First-principles data

Mn<sub>3</sub>V<sub>9</sub>B<sub>8</sub> in P2/m | PBE | maximum local spin moment 0.000 Bohr magnetons
TaNbCo6 in P4/mmm | PET-OMat-S (machine-learned potential) | min. optical phonon freq. at Γ (imag. as negative) 130.2 cm^-1
6H-ZnS | r2SCAN+D3(BJ)-ATM | mean electronic dielectric constant ε<sub>∞</sub> 5.420 [measured: ZnS (phase not stated): electronic permittivity = 5.13 (single crystal, square of refractive index extrapolated to long wavelength, prism refraction)]
ordered Mg<sub>0.5</sub>Zn<sub>0.5</sub>SnO<sub>2</sub> in Pm | MACE-MPA-0 (machine-learned potential) | VRH shear modulus G 19.87 GPa | modulus of elasticity (Hill average) 51.87 GPa | Poisson's ratio (Voigt–Reuss–Hill average) 0.305 | longitudinal wave velocity of the polycrystalline aggregate 3.693 km/s | transverse sound velocity v<sub>t</sub> of the polycrystalline aggregate 1.954 km/s | Θ<sub>D</sub> (elastic) 260.2 K
Mn<sub>2</sub>KAs<sub>2</sub> in I4/mmm | MACE-MPA-0 (machine-learned potential) (remark: not the ground state) | min. optical phonon freq. at Γ (imag. as negative) 87.29 cm^-1
HfSrO<sub>3</sub> in P4mm | r2SCAN+rVV10 (remark: doubtful) | atomic volume 13.8 Å3/atom
In<sub>2</sub>GaScO<sub>6</sub> in R3, +3.6% shear strain between [11-20] and [0001] | PBE | computed band-gap energy 2.40 eV
ZnFe<sub>2</sub>Rb<sub>2</sub>O<sub>4</sub> in C2/c | PBE+U | a-axis length 15.60 Å | lattice constant b 6.757 Å | c 5.803 Å | interaxial angle β in the conventional cell 101.3 deg
Cd<sub>2</sub>LaGe<sub>2</sub> in P-3m1 | PBEsol | atomic volume 24.2 Å3/atom
ZnTe in P6<sub>3</sub>mc, +1.5% uniaxial strain along [11-20], other dimensions held | Stillinger-Weber (force field) | elastic strain energy 1.598 meV per atom | stress along the uniaxial loading direction (positive for tension) 1.225 GPa
InAl7N8 in P3m1, -2% biaxial strain in the (10-10) plane | PBEsol | c 20.04 Å | mass density 4.012 g cm⁻³ | ⟨d<sub>NN</sub>⟩ 1.886 Å | distance from indium to the closest atom in its first coordination shell 2.034 Å | maximum first-shell In–neighbour separation r<sub>max</sub> 2.165 Å | lattice strain Δd/d<sub>0</sub> of the (10-10) planes 1.408 %
Hf<sub>4</sub>Cd<sub>3</sub>SnO<sub>12</sub> in Im-3 | PBEsol | atomic volume 12.7 Å3/atom
ordered Ga<sub>0.75</sub>Al<sub>0.25</sub>P<sub>0.75</sub>As<sub>0.25</sub> in Cm, +3% biaxial strain in the (001) plane, other dimensions held | PET-OMat-S+D3(BJ) (machine-learned potential) | elastic strain energy 20.80 meV per atom | direction-averaged in-plane stress σ<sub>ip</sub> (positive for tension) 4.982 GPa
YPt2PbP in P4/nmm | PBEsol | DOS within ~0.2 eV of E<sub>F</sub> 0.421 states/eV per atom
Li8PbO6 in R-3 | PBEsol | electron effective mass m* 0.66 m_e
NbVS<sub>4</sub>, nanosheet, +1% uniaxial strain along a shortest lattice vector | PBE | work function φ 5.94 eV
Ni<sub>2</sub>PtFe in C2/m | PBE | net magnetization 1.12 μB per atom
Ni<sub>2</sub>PtMn in Pmm2, +2% biaxial strain in the (001) plane | LDA | net magnetization 1.26 μB per atom
CO<sub>2</sub> in P4<sub>2</sub>/mnm, at 9 GPa | LDA | enthalpy difference with respect to the P6222 structure 776.6 meV per atom
MgZn3O4 in Pmm2, +1.5% biaxial strain in the (001) plane | PBE | atomic volume 12.4 Å3/atom
MnAgRbO<sub>3</sub> in Pna2<sub>1</sub> | r²SCAN | computed band gap on the k-point mesh, which may exceed the true gap (0 if below 0.1 eV) 0.29 eV
ordered Hf<sub>0.4</sub>Zr<sub>0.2</sub>Ti<sub>0.4</sub>N in I4/mmm | rSCAN | DOS within ~0.2 eV of E<sub>F</sub> 0.369 states/eV per atom
ZrSiO<sub>4</sub> in P4/mmm | r²SCAN | E<sub>form</sub> -2.47 eV atom⁻¹ [measured: ZrSiO4 (zircon, I41/amd): formation enthalpy = -2035.5 kJ/mol, or -3.5161 eV/atom (298 K, drop solution calorimetry)]
ZnMg<sub>5</sub>O<sub>6</sub> in P31m, at 20 GPa | PBEsol | static ε<sub>r</sub> 6.4
Ti<sub>2</sub>Hf in C2/m, +1.2% uniaxial strain along [001] | PBE | maximum first-shell Hf–neighbour separation r<sub>max</sub> 3.133 Å | mean strain normal to the load axis -0.377 %
InAuSi in I4mm | rev-vdW-DF2 | atomic volume 20.0 Å3/atom
PtCuSr in Imma | SevenNet-0 (machine-learned potential) | bulk modulus B 95 GPa
SnCuAg<sub>2</sub> in Pmm2, at 20 GPa | PBE | atomic volume 15.4 Å3/atom
TiGe in F-43m | GW (G0W0@PBE) | computed minimum direct band gap 0.411 eV
ordered Mg<sub>0.25</sub>Hg<sub>0.375</sub>Zn<sub>0.375</sub>S in P3m1 | PBE | atomic volume 23.4 Å3/atom
T′-La2PdO4 in I4/mmm, at 2 GPa | r²SCAN (remark: doubtful) | DOS within ~0.2 eV of E<sub>F</sub> 0.261 states/eV per atom
InLa<sub>2</sub>ScO<sub>6</sub> in R3 | LDA | E<sub>form</sub> -3.28 eV atom⁻¹